Simulation summary

| crystal | space group | expt. | method | result |
|---|---|---|---|---|
| diamond cubic Si | Fd-3m | C33 = 165.7 GPa (single crystal, literature standard; sample axes, axes 1 and 2 not cube axes), C44 = 79.56 GPa (cubic, single crystal) | vdW-DF-cx | C33 155 GPa; C44 74.5 GPa; C66 74.5 GPa |
| pyrite-type RuS2 | Pa-3 | formation enthalpy = -49.2 kcal/mol (298 K) | vdW-DF2 | formation energy -0.53 eV/atom |
| GaN | - | bulk modulus = 187 GPa (wurtzite, high-pressure X-ray diffraction) | rVV10 | bulk modulus K 166 GPa |
| C14 TaMn2 | - | a = 4.87, c = 7.96 Å (C14) | r2SCAN+rVV10 | a-axis lattice constant 4.940 Å; lattice parameter c 7.955 Å |